{"compound": "Ni1 O6 Te1 Ti1", "space_group": "#163", "method": "r2SCAN+U", "net moment [μB per atom]": 0.00}
{"compound": "BaCu2GeS4", "space_group": "I-42m", "method": "r2SCAN", "theoretical band gap [eV]": 1.12, "experiment": "BaCu2GeS4 (trigonal): band gap = 2.49 eV (single crystal)"}
{"compound": "B2 C6 Ca1", "space_group": "#38", "method": "HSE06", "theoretical least direct gap [eV]": 0.94}
{"compound": "dysprosium aluminate (DyAlO3)", "space_group": "#62", "method": "HSE06", "remark": "4f levels left out", "theoretical least direct gap [eV]": 7.45, "theoretical band gap with spin-orbit coupling [eV]": 7.39}